DFT results

| formula | space group | measured | method | shear modulus [GPa] | modulus of elasticity in tension [GPa] |
|---|---|---|---|---|---|
| vanadium oxide (V3O7) | R3m | - | r2SCAN+U | 4 | 11 |
| cesium potassium antimonide (CsKSb) | R-3m | - | r²SCAN | 6 | 16 |
| As1 Te4 Y5 | I4/mmm | - | r2SCAN+rVV10 | 36 | 93 |
| scandium gallium oxide (Sc2Ga5O10) | R-3m | - | PBEsol | 50 | 127 |
| BeAl2SiO6 | P-1 | - | r²SCAN | 140 | 344 |
| calcium cadmium phosphide (CaCd2P2) | P-3m1 | - | r²SCAN | 38 | 95 |
| Mg6Cu2Zn intermetallic | Immm | - | r²SCAN | 23 | 59 |
| skutterudite IrP3 | Im-3 | - | r²SCAN | 128 | 311 |
| Na3SbSe3 | P213 | - | r2SCAN+rVV10 | 13 | 33 |
| ordered Mg0.5Zn0.5Te | P-4m2 | - | r2SCAN+rVV10 | 17 | 46 |
| ordered Cd0.5Zn0.5As2 | P2_1/c | - | r²SCAN | 27 | 70 |
| Fe1 O3 Si1 | C2/c | Fe1 O3 Si1 (ferrosilite, Pbca): shear modulus = 52 GPa (298 K, Voigt-Reuss-Hill average) | r2SCAN+U | 40 | 104 |
| iron ruthenium aluminum silicide (Fe3Ru3Al4Si6) | P-4n2 | - | r²SCAN | 124 | 307 |
| NbMoC2 | P63/mmc | - | r²SCAN | 154 | 400 |
| PbBi intermetallic | P6_3/mmc | - | r²SCAN | 9.8 | 27.4 |
| aluminum molybdenum oxide (Al2Mo3O12) | Ia-3d | - | r²SCAN | 39 | 99 |
| nickel gallium oxide (NiGaO3) | P-1 | - | r2SCAN+U | 97 | 252 |
| Tl2TiO3 | Pnma | - | r2SCAN+U | 15 | 38 |
| triclinic WO3 | P-1 | - | r2SCAN+U | 45 | 100 |
| TiCuAl2 intermetallic | P4/mmm | - | r²SCAN | 83 | 205 |
| lithium titanium niobium oxide (Li3Ti4NbO12) | R3 | - | r²SCAN | 81 | 207 |
| chalcopyrite ZnSiP2 | I-42d | - | r2SCAN+rVV10 | 60 | 149 |
| lanthanum gallium nitride (LaGaN2) | Pbca | - | r²SCAN | 27 | 73 |
| Rh6Sn5Bi intermetallic | P31m | - | r²SCAN | 71 | 182 |
| TaMo2Si6 | I4/mmm | - | r²SCAN | 177 | 415 |
| Ni3GaH | Pm-3m | - | r²SCAN | 93 | 242 |
| rhenium ruthenium osmium boride (ReRuOsB6) | Amm2 | - | r²SCAN | 248 | 598 |
| As5 B1 Si3 | C2/m | - | r²SCAN | 26 | 63 |
| La3BiO4 | P4/mmm | - | r²SCAN | 22 | 57 |
| K8Ba4Y4Se11SI3Br | P21/m | - | r²SCAN | 19 | 47 |
| Al | Fm-3m | shear modulus = 26 GPa (bulk), Young's modulus = 70 GPa (fcc) | r²SCAN | 43 | 113 |
| magnesium vanadium oxide (Mg2VO3) | I4/mmm | - | r²SCAN | 125 | 303 |